First-principles data

bare NiSi(010), in the setting Pnma, whose b is the shortest axis, Co atom (bonded to 3 C, and to 2 Si and 2 Ni of the surface) of intact adsorbed CoCp(CO)2, coverage 0.89 per nm²
functional: PBEsol ΔSCF on r2SCAN+rVV10 geometries
remark: its lab check passed, but had no case like this; the thin slab distorts; the surface is metastable, as it has a lower form; partly dissociated, with a bond stretched by over 18%; its calibration, in a metal, may not carry over; less sure for a transition metal in a compound
binding energy of the Co 2p3/2 photoemission line (zero at the Fermi level, calibrated using one measured line): 779.01 eV

bare TiN (100) substrate, Co atom (bonded to 3 C and H, and to N of the surface) of intact adsorbed CoCp(CO)2, coverage 0.86 × 10¹⁴ cm⁻²
functional: PBEsol ΔSCF on r2SCAN+rVV10 geometries
remark: its lab check passed, but had no case like this; partly dissociated, with a bond stretched by over 18%; its calibration, in a metal, may not carry over; less sure for a transition metal in a compound
binding energy of the Co 2p3/2 photoemission line (zero at the Fermi level, calibrated using one measured line): 779.29 eV

bare GaAs (110) substrate, Co atom (bonded to 7 C, and to Ga of the surface) of intact adsorbed CoCp(CO)2, coverage 0.74 × 10¹⁴ cm⁻²
functional: HSE06 ΔSCF on r2SCAN+rVV10 geometries
remark: its lab check passed, but had no case like this; its calibration, in a metal, may not carry over; less sure, as electrons probably drifted into a level that the hole pulls down; less sure for a transition metal in a compound
binding energy E_b of the cobalt 2p3/2 level with respect to the vacuum level of the surface without adsorbates (calibrated to one measured line): 786.01 eV

(101)-oriented α-cristobalite SiO₂ with a single-silanol surface concentration of 4.9 × 10¹⁴ cm⁻², Co atom (in CoHS; bonded to S, and to 2 O of the surface) of the adsorbed product of the step O-Co(C5H5)* + H2S → O-Co(SH)* + CpH (earlier: CoCp2 binds at O-H and loses Cp as CpH), coverage 0.61 × 10¹⁴ cm⁻²
functional: r2SCAN ΔSCF on r2SCAN+rVV10 geometries
remark: its lab check passed, but had no case like this; its calibration, in a metal, may not carry over; the product may have lower forms; less sure, as electrons probably drifted into a level that the hole pulls down; about the mean of a spin-split line; functionals disagree widely; less sure for a transition metal in a compound
binding energy E_b of the cobalt 2p3/2 level with respect to the vacuum level of the surface without adsorbates (calibrated to one measured line): 787.10 eV

OH-terminated m-ZrO₂(1̄11) (4.5 bridging OH nm⁻²), Co atom (bonded to 7 C) of intact adsorbed CoCp(CO)2, coverage 0.75 × 10¹⁴ cm⁻²
functional: HSE06 ΔSCF on r2SCAN+rVV10 geometries
remark: its lab check passed, but had no case like this; its calibration, in a metal, may not carry over; less sure for a transition metal in a compound
binding energy E_b of the cobalt 2p3/2 level with respect to the vacuum level of the surface without adsorbates (calibrated to one measured line): 786.15 eV

uncovered (111) face of iridium, Co atom (bonded to 4 C, and to Ir of the surface) of intact adsorbed dicobalt hexacarbonyl tert-butylacetylene, coverage 0.63 × 10¹⁴ cm⁻²
functional: r2SCAN ΔSCF on r2SCAN+rVV10 geometries
remark: its lab check passed, but had no case like this; partly dissociated, with a bond stretched by over 18%; its calibration, in a metal, may not carry over; at best metastable, as a reacted form is lower; less sure for a transition metal in a compound
binding energy of the Co 2p3/2 photoemission line (zero at the Fermi level, calibrated using one measured line): 778.69 eV

bare AlN (101̄0) substrate, Co atom (in C12H10Co2O6; bonded to 5 C, and to Al of the surface) of reacted dicobalt hexacarbonyl tert-butylacetylene (rearranged), coverage 0.59 × 10¹⁴ cm⁻²
functional: PBEsol ΔSCF on r2SCAN+rVV10 geometries
remark: its lab check passed, but had no case like this; its calibration, in a metal, may not carry over; other products may be lower; less sure, as electrons probably drifted into a level that the hole pulls down; less sure for a transition metal in a compound
binding energy E_b of the cobalt 2p3/2 level with respect to the vacuum level of the surface without adsorbates (calibrated to one measured line): 785.74 eV

uncovered (110) face of molybdenum, Co atom (bonded to H and 4 C, and to 3 Mo of the surface) of intact adsorbed dicobalt hexacarbonyl tert-butylacetylene, coverage 0.65 × 10¹⁴ cm⁻²
functional: RPBE ΔSCF on r2SCAN+rVV10 geometries
remark: its lab check passed, but had no case like this; partly dissociated, with a bond stretched by over 18%; its calibration, in a metal, may not carry over; less sure for a transition metal in a compound
binding energy of the Co 2p3/2 photoemission line (zero at the Fermi level, calibrated using one measured line): 779.31 eV

bare CoSi2(111), ending in a Si-Co-Si trilayer, surface Co atom (bonded to 7 Si, and to Hf of the adsorbate; 0.5 Å below the adsorbate-free surface's top heavy atom) beside intact adsorbed HfI4, coverage 0.91 per nm²
functional: RPBE ΔSCF on r2SCAN+rVV10 geometries
remark: its lab check passed, but had no case like this; its calibration, in a metal, may not carry over; at best metastable, as a reacted form is lower
binding energy of the Co 2p3/2 photoemission line (zero at the Fermi level, calibrated using one measured line): 778.77 eV

bare Co(0001), surface Co atom (bonded to 9 Co, and to Al of the adsorbate; 0.2 Å above the adsorbate-free surface's top heavy atom; one of 2 alike) beside the adsorbed product of the step AlHMe2 → AlMe2* + H*, coverage 1.19 per nm²
functional: PBEsol ΔSCF on r2SCAN+rVV10 geometries
remark: its lab check passed, but had no case like this; its calibration, in a metal, may not carry over; the product may have lower forms; about the mean of a spin-split line
binding energy of the Co 2p3/2 photoemission line (zero at the Fermi level, calibrated using one measured line): 778.21 eV

bare GaN(10-10), Co atom (bonded to 7 C, and to Ga of the surface) of intact adsorbed CoCp(CO)2, coverage 1.01 per nm²
functional: PBEsol ΔSCF on r2SCAN+rVV10 geometries
remark: its lab check passed, but had no case like this; its calibration, in a metal, may not carry over; less sure for a transition metal in a compound
binding energy E_b of the cobalt 2p3/2 level with respect to the vacuum level of the surface without adsorbates (calibrated to one measured line): 785.41 eV

hydroxylated monoclinic HfO₂(1̄11) surface (2.3 terminal OH/nm², 2.3 bridging OH/nm²), Co atom (in C5H5Co; bonded to 5 C, and to 2 O of the surface) of the adsorbed product of the step O-H* + CoCp2 → O-Co(C5H5)* + CpH, coverage 0.76 × 10¹⁴ cm⁻²
functional: HSE06 ΔSCF on r2SCAN+rVV10 geometries
remark: its lab check passed, but had no case like this; its calibration, in a metal, may not carry over; the product may have lower forms; less sure, as electrons probably drifted into a level that the hole pulls down; about the mean of a spin-split line; less sure for a transition metal in a compound
binding energy E_b of the cobalt 2p3/2 level with respect to the vacuum level of the surface without adsorbates (calibrated to one measured line): 785.34 eV